First-principles data

cinnabar-type HgSe (P3221), +2.4% shear strain between [11-20] and [1-100]
functional: DD-r2SCANH
calculated energy gap: 1.4 eV
observed: unstrained HgSe (F-43m): band gap 0.0 eV (zero-gap material)

BaGe$_{2}$As$_{2}$ (P4$_{2}$mc), +1.5% shear, axes [001] and [100]
functional: HSE06
calculated energy gap: 0.7 eV